TASK run on N_O point defect close to the interface of amorphous HfO2 on amorphous InGaZn4O7, 6.7 Å deep in a-InGaZn4O7, measured from interface 1 (remark: one site in one model; shallow levels aren't counted; includes a wider rearrangement of the stack; a more oxidized form may be more stable; its depth differs with its charge) finished: stable charge with the Fermi level at the VBM of amorphous InGaZn4O7 = 5 e